r²SCAN+rVV10//rev-vdW-DF2 predicts that atomic Cl surface species on the Si-terminated (110) face of Mo3Si (remark: the same calculation in rev-vdW-DF2 missed its lab check) has an adsorption energy ΔE_ads (exothermic negative) of -3.35 eV and a formation energy ΔE_f with respect to gaseous HCl and H2 of -1.08 eV.

RPBE-D3//r²SCAN+rVV10 gives SiMe3Cl adsorbed on amorphous HfO2 with 6.7 F per nm² (coverage 0.84 × 10¹⁴ cm⁻², molecular state) (remark: not checked against measurements; one small patch, and a learned potential made the glass; the surface is metastable, as it has a lower form) an adsorbate binding energy E_b (more negative = stronger binding) of -0.87 eV.

r²SCAN+rVV10//rev-vdW-DF2 predicts that atomic Cl adsorbed on Ir(111) precovered with 5.8 I per nm² (1.03 nm² cell) (remark: the same calculation in rev-vdW-DF2 missed its lab check on clean surfaces) has an adsorption energy ΔE_ads (exothermic negative) of -3.21 eV and a change in E_ads with respect to the pristine surface (positive = less strongly bound) of 0.19 eV.

HSE06-D3//r²SCAN+rVV10 gives octafluorocyclobutane adsorbed on bare monoclinic ZrO2(-111) (coverage 0.75 × 10¹⁴ cm⁻², molecular state) (remark: not checked against measurements) an adsorbate binding energy E_b (more negative = stronger binding) of -0.52 eV.

vdW-DF2 gives ZnMe2 adsorbed on bare Mo(110) (coverage 0.89 × 10¹⁴ cm⁻², molecular state) (remark: the same calculation in r2SCAN+rVV10 missed its lab check; at best metastable, as a reacted form is lower in r2SCAN+rVV10) an adsorbate binding energy E_b (more negative = stronger binding) of -0.64 eV.

rev-vdW-DF2 predicts that SiF3I on Si-terminated RhSi(011) in the MnP structure, indexed with b < a < c (remark: this method missed its lab check) has an adsorption energy ΔE_ads (exothermic negative) of -0.45 eV and a formation energy relative to HF(g), SiH4(g), HI(g) and H2(g) of -4.88 eV.

rev-vdW-DF2 gives H2O on Al/Rh-terminated RhAl(110) (remark: this method missed its lab check) an adsorption energy ΔE_ads (exothermic negative) of -0.53 eV.

ωB97M-V//r²SCAN+rVV10 gives SiH3(NEt2) adsorbed on β-Si3N4(0001) with 6.0 NH2 and 6.0 NH per nm² (coverage 0.67 per nm², intact) (remark: not checked against measurements) an adsorbate binding energy E_b (more negative = stronger binding) of -0.58 eV.

rev-vdW-DF2 predicts that CO2/H(1 ML, fcc)/Ru(0001) (coverage 0.99 × 10¹⁴ cm⁻², molecular state) (remark: not checked against measurements) has an adsorbate binding energy E_b (more negative = stronger binding) of -0.15 eV.

r²SCAN+rVV10 gives Hf(MeCp)2Me(OMe) adsorbed on Si(100)-(2×1), with one OH and one H on each dimer, and every OH on the same side of the row (coverage 0.42 × 10¹⁴ cm⁻², molecular state) (remark: not checked against measurements) an adsorbate binding energy E_b (more negative = stronger binding) of -0.95 eV.

r²SCAN+rVV10 predicts that C2H6 on amorphous SiO2 with 4.1 OH/nm² (coverage 0.69 × 10¹⁴ cm⁻², molecular state) (remark: this method missed its lab check; one small patch, and a learned potential made the glass; the surface is metastable, as it has a lower form) has an adsorbate binding energy E_b (more negative = stronger binding) of -0.36 eV.

r²SCAN+rVV10 predicts that HBr on the GaN(0001) surface with 3/4 ML OH and 1/4 ML H2O on the top Ga atoms (coverage 0.95 × 10¹⁴ cm⁻², molecular state) (remark: not checked against measurements; the slab has an unscreened polarization field; the surface is metastable, as it has a lower form; at best metastable, as a reacted form is lower in r2SCAN+rVV10) has an adsorbate binding energy E_b (more negative = stronger binding) of -0.25 eV.

rev-vdW-DF2 predicts that ZrBr3 adsorbed on Si-terminated ZrSi2(021) (axes c < a < b) (remark: this method missed its lab check) has an adsorption energy ΔE_ads (exothermic negative) of -3.65 eV and a reaction energy of formation from solid zirconium, gaseous HBr and gaseous H2 of -6.37 eV.

optB88-vdW//rev-vdW-DF2 predicts that (CH3)3CNH2 on Ni(111) (remark: the same calculation in rev-vdW-DF2 missed its lab check) has an adsorption energy ΔE_ads (exothermic negative) of -1.33 eV and a ΔE_f (vs. CH4(g), NH3(g), H2(g)) of 1.27 eV.

HSE06-D3//r²SCAN+rVV10 gives butanal adsorbed on 4H-SiC(0001), with one OH on each top Si atom (coverage 1.02 per nm², intact) (remark: not checked against measurements; an idealized termination) an adsorbate binding energy E_b (more negative = stronger binding) of -0.46 eV.

vdW-DF2 gives NiCp2 adsorbed on bare TiN(100) (coverage 0.86 × 10¹⁴ cm⁻², molecular state) (remark: the same calculation in r2SCAN+rVV10 missed its lab check; at best metastable, as a reacted form is lower in r2SCAN+rVV10) an adsorbate binding energy E_b (more negative = stronger binding) of -0.70 eV.